gaseous LaHCl2⁺ (doublet, cation of: dichlorohydridolanthanum) was studied in ωB97X-D3(BJ), where its La–H interatomic distance equals 2.939 angstrom, its La–Cl distance (center to ligand) equals 2.488 angstrom, its angle Cl-La-Cl equals 109 deg, its min ∠Cl-La-H equals 88 deg and its maximum Cl–La–H valence angle equals 94 deg.
gaseous LaH(OMe)2 (name: hydridodimethoxolanthanum) was studied in ωB97X-D3(BJ), where its La–H distance (center to ligand) equals 2.184 angstrom, its La–O distance (center to ligand) equals 2.165 angstrom, its H–La–O valence angle equals 112 deg and its angle O-La-O equals 116 deg.
Within ωB97X-D3(BJ), gaseous LaH(vinyl)2⁻ (doublet, anion of: hydridodivinyllanthanum) is found to have a La–H distance (center to ligand) of 2.217 angstrom, a La–C distance (center to ligand) of 2.501 angstrom, an angle C-La-C of 107 deg and a C–La–H valence angle of 110 deg.